Simulation summary

Crystal	Space group	Case	Functional	Remark	Result
trigonal InAlSb2	P3m1, no. 156	neutral In self-interstitial (In_i), cell size N_atoms = 36	GGA-PBEsol	-	calculated widest gap in the density of states around EF 0.425 eV; calculated electronic gap between occupied and empty levels 0.000 eV
orthorhombic PtPdGe2(100) slab	Pmn21, no. 31	5.5 Å thin film	r2SCAN meta-GGA	-	work function 4.64 eV
orthorhombic Ti4VN5(001) slab	Immm, no. 71	14.8 Å thin film	r2SCAN meta-GGA	-	electronic DOS in a window of about ±0.2 eV centered on the Fermi energy 0.462 states/eV per atom
fluorite-type cobalt disilicide	Fm-3m, no. 225	Zn dopant on a Si site (Zn_Si), 1/16 substitution	DFT-LDA	doubtful: it includes the strain energy of another functional's geometry	ΔE_sub 1.27 eV
trigonal Hf3S4Se2	P-3m1, no. 164	As dopant on a Se site (As_Se), 1/8 substitution	MACE-MPA-0+D3(BJ) (machine-learned potential)	-	ΔE_sub 2.08 eV
SnCdO2	-	two-dimensional crystal	GGA-PBE	doubtful	ionization energy 5.13 eV
orthorhombic Ni3Sb(100) slab	-	6.4 Å thin film	GGA-PBE	-	average nearest-neighbor distance 2.572 Å; film thickness t from the outermost nuclear positions 4.532 Å; shortest interatomic distance 2.546 Å
rhombohedral GST-124	R3m, no. 160	two-dimensional crystal, 1 monolayer	r2SCAN+rVV10	doubtful	electron affinity (EA) 4.16 eV
rhombohedral yttrium indate	R32, no. 155	-	r2SCAN meta-GGA	-	a 5.632 Å; cell length c 15.02 Å
monoclinic Sn6Ge3PbSi2(100) slab	C2, no. 5	19.9 Å thin film	PET-OMAD-S (machine-learned potential)	-	surface energy per unit area 0.81 J/m2
monoclinic chromous fluoride(010) slab	P21/c, no. 14	6.9 Å thin film	PBE+U	-	highest spin magnetic moment among all atomic sites 3.840 Bohr magnetons
2H-tungsten(IV) telluride	-	As dopant on a Te site (As_Te), 1/16 substitution	rev-vdW-DF2	-	ΔE_sub 0.59 eV